hcp Fe [P63/mmc], (0001) surface, 7.7 Å film / PBEsol (remark: doubtful) / average DOS within approximately ±0.2 eV of the Fermi level: 1.661 states/eV per atom
C54 titanium digermanide [Fddd], (010) facet, t_film = 10.7 Å / r²SCAN / average DOS within approximately ±0.2 eV of the Fermi level: 0.470 states/eV per atom
In3Sn [Cm], (010) surface, 5.5 Å film / PBE / average DOS within approximately ±0.2 eV of the Fermi level: 0.708 states/eV per atom
tantalum disulfide (TaS2) [R-3m], isolated sheet, 4 monolayers / vdW-DF-cx / average DOS within approximately ±0.2 eV of the Fermi level: 0.492 states/eV per atom
HfTiCN [P4/mmm] / WC / average DOS within approximately ±0.2 eV of the Fermi level: 0.291 states/eV per atom / mean magnitude of the group velocity on the Fermi surface: 6.749 10⁵ m/s
Ru2Al3 [I4/mmm], (001) surface, 14.3 Å film / LDA (remark: doubtful) / average DOS within approximately ±0.2 eV of the Fermi level: 0.210 states/eV per atom
NiPtTe2 [R3m], (11-20) facet, t_film = 7.8 Å / PBEsol / average DOS within approximately ±0.2 eV of the Fermi level: 0.653 states/eV per atom
Fe5Ni [Cmmm] / LDA / average DOS within approximately ±0.2 eV of the Fermi level: 1.264 states/eV per atom / spin polarization near EF: -26.14 % / maximum atom-resolved spin moment: 2.547 μ_B